We ran PBEsol on the (001) surface of TmS (space group Fm-3m) (5.5 Å film) and found that its net magnetization is 0.56 μ_B/atom.

We ran r2SCAN on iron sesquioxide(0001) surface (space group R-3c, #167) (6.6 Å thick film) and found that its net magnetization is 1.28 μ_B/atom.

We ran HSE06 on CoPdCuSn(11-20) surface (space group P3m1, #156) (5.8 Å thick film) and found that its net magnetization is 0.48 μ_B/atom.

When the (110) surface of Sc2FePt (space group P4/mmm) (9.0 Å film) is calculated with r²SCAN+rVV10, the net magnetization is 0.49 μ_B/atom.

We ran r2SCAN on GdRu<sub>2</sub>B<sub>2</sub> (space group Fddd, #70) and found that its net magnetization is 1.40 μ_B/atom.

When the (001) surface of Rh8Co (space group I4/mmm) (5.6 Å film) is calculated with HSE06 (remark: not the ground state; doubtful: the run may have ended in a false, metastable or unconverged electronic or spin state), the net magnetization is 1.01 μ_B/atom.

When C14 TiZn<sub>2</sub>(10-10) surface (13.0 Å thick film) is calculated with HSE06, the net magnetization is 0.53 μ_B/atom.

We ran r2SCAN on RhCoPt<sub>2</sub>(11-20) surface (space group R-3m, #166) (6.7 Å thick film) and found that its net magnetization is 1.06 μ_B/atom.

We ran HSE06 on a (001) thin film of Ti<sub>2</sub>Co (roughly 10 Å in thickness, a {100} face of the cubic parent, outermost titanium substituted with zirconium) and found that its net magnetization is 0.62 μ_B/atom.

When Hf<sub>2</sub>NiAg<sub>3</sub>(110) surface (space group P4mm, #99) (9.7 Å thick film) is calculated with r2SCAN, the net magnetization is 0.05 μ_B/atom.

We ran HISS on Mn<sub>2</sub>IrSi(110) surface (space group F-43m, #216) (4.1 Å thick film) and found that its net magnetization is 2.26 μ_B/atom.

We ran PBEsol on UBiTe(100) surface (space group P4/nmm, #129) (8.7 Å thick film) and found that its net magnetization is 0.86 μ_B/atom.

When Fe<sub>6</sub>CoPt<sub>2</sub>Ni (space group P4mm, #99) is calculated with PBEsol, the net magnetization is 1.93 μ_B/atom.

We ran r2SCAN on BaMn<sub>2</sub>Bi<sub>2</sub>(101) surface (space group I4/mmm, #139) (8.6 Å thick film) (remark: not the ground state) and found that its net magnetization is 1.95 μ_B/atom.

We ran PBEsol on MnFe<sub>7</sub> (space group I4/mmm, #139) and found that its net magnetization is 1.95 μ_B/atom.

We ran PBEsol on a (001) film of Mn2Zn5 (about 10 Å thick ({11-23} on the underlying hexagonal axes)) (remark: not the ground state) and found that its net magnetization is 0.88 μ_B/atom.

We ran PBEsol on a (001) thin film of CeTeCl (thickness ~8 Å, S replacing the outermost Te atoms) and found that its net magnetization is 0.33 μ_B/atom.

We ran r²SCAN+rVV10 on FeNi<sub>6</sub>(10-11) surface (space group R-3, #148) (4.1 Å thick film) and found that its net magnetization is 1.11 μ_B/atom.

We ran rMS-RPBEl on chromium diarsenide(110) surface (space group Cmc2<sub>1</sub>, #36) (8.8 Å thick film) and found that its net magnetization is 0.81 μ_B/atom.

We ran PBEsol on TiNb2Mn3 (space group P4/mmm) (remark: doubtful) and found that its net magnetization is 0.00 μ_B/atom.

When a (11-20) film of SrRh2Zn (about 11 Å thick (on the ordered crystal's own axes), with Co for the outermost Rh) is calculated with LDA, the net magnetization is 0.34 μ_B/atom.

When Ta<sub>3</sub>VN<sub>4</sub>(11-20) surface (space group P-6m2, #187) (7.2 Å thick film) is calculated with r²SCAN+D3(BJ) (remark: doubtful), the net magnetization is 0.05 μ_B/atom.

When Ti<sub>6</sub>V<sub>2</sub>FePt<sub>3</sub>N<sub>3</sub> (space group C2/m, #12) is calculated with r2SCAN, the net magnetization is 0.34 μ_B/atom.

When Mg<sub>4</sub>Sc<sub>5</sub>Ni(101) surface (space group P4/mmm, #123) (12.6 Å thick film) is calculated with r²SCAN+rVV10 (remark: doubtful), the net magnetization is 0.21 μ_B/atom.

We ran PBEsol+U on AgCoF<sub>4</sub>(010) surface (space group Cmmm, #65) (14.5 Å thick film) (remark: not the ground state) and found that its net magnetization is 0.67 μ_B/atom.

We ran LDA on CsCrSe<sub>2</sub>(11-20) surface (space group R-3m, #166) (9.6 Å thick film) and found that its net magnetization is 0.75 μ_B/atom.

We ran HSE06 on Co8NiPt2 (space group Cm) (remark: doubtful: the cells may be in different spin or electronic states, so their differences needn't come from the stated change) and found that its net magnetization is 1.61 μ_B/atom.

We ran PBEsol on the (100) surface of USbSe (space group P4/nmm) (6.1 Å film) and found that its net magnetization is 0.78 μ_B/atom.

When Ni<sub>3</sub>Pt<sub>4</sub>In (space group Pmmm, #47) is calculated with HSE06, the net magnetization is 0.53 μ_B/atom.

When CeIr2Sn2 (space group P4/nmm) is calculated with HISS, the net magnetization is 0.21 μ_B/atom.

We ran HSE06 on VGeO<sub>4</sub>(110) surface (space group I4<sub>1</sub>md, #109) (6.6 Å thick film) and found that its net magnetization is 0.17 μ_B/atom.

When CmCl3 (space group P63/m) is calculated with HISS, the net magnetization is 1.75 μ_B/atom.